DFT results

At the PBEsol on HSE06 geometries level, substitutional Cl on the C site paired with substitutional Be on the Si site in 4H-SiC (4H polytype, charge 0, spin 1/2, on the hexagonal site of C and the quasi-cubic site of Si, about C1 symmetry, nucleus: Cl with 3 Si at 2.21 to 2.50 Å and 1 Be at 2.23 Å, part of the defect, 2.5 Å from the atom with the most spin) shows a Voronoi spin population of the atom of 0.020 electrons.
At the r²SCAN+rVV10//rev-vdW-DF2 level, CHCCH(O)CHCCH* → CHCCHCH(O)CC* + H* on Rh(100) (remark: the same calculation in rev-vdW-DF2 missed its lab check) shows an activation energy (E_a) relative to the adsorbed reactant state of 0.88 eV.
According to GGA-PBEsol, Br segregated at the Σ5 (310)[001] symmetric tilt grain boundary in fcc Cu (0.81 nm² per solute atom) (remark: the same calculation in r2SCAN missed its lab check) has a minimum segregation energy over all sites, relative to a substitutional site in bulk Cu (negative if bound) of -1.07 eV.
According to ωB97X-D3(BJ), the gas-phase reaction of Ni(PF₃)₃ with CH₄ giving the oxidative-addition product NiH(CH₃)(PF₃)₃ has a net charge on the Ni atom in reactant 1 by Hirshfeld partitioning of -0.19 e, a second reactant's reacting C–H bond length of 1.10 Å, a Mayer bond order of the reacting C-H bond in the second reactant of 1.00 and a Hirshfeld charge on C in the second reactant of -0.17 e.